Calculated properties

Task: estimate the r2SCAN+rVV10 result for the reaction SiH2Cl2(g) → SiH2Cl* + Cl* (dissociative adsorption) at the two atoms of one dimer (bare Ge and bare Ge) on otherwise hydrogen-covered Si0.5Ge0.5(001)-(2×1) surface, epitaxially strained to the Si lattice parameter (−2.0%) (2.36 nm² cell) (remark: one random arrangement of the alloy).
Answer: R(Si-Ge) in the transition-state geometry, new bond 2.64 Å, R(Cl-Ge) in the transition-state geometry, new bond 2.39 Å, transition-state interatomic distance of the Si–Cl bond broken in the reaction 2.34 Å and lower limit of the transition-state imaginary frequency 97 cm⁻¹

Q: What does r2SCAN+rVV10 give for the reaction Si4H10(g) → Si2H5* + Si2H5* (dissociative adsorption) at the two atoms of one dimer (bare Ge and bare Ge) on otherwise H-covered Ge(001)-2×1 (2.56 nm² cell)?
A: The TS bond distance Si-Ge, shorter of the two bonds formed in the reaction is 2.80 Å, the TS bond distance Si-Ge, longer of the two bonds formed in the reaction is 3.35 Å, the d(Si–Si) at the TS (bond cleaved) is 2.52 Å and the lower limit of the transition-state imaginary frequency is 92 cm⁻¹.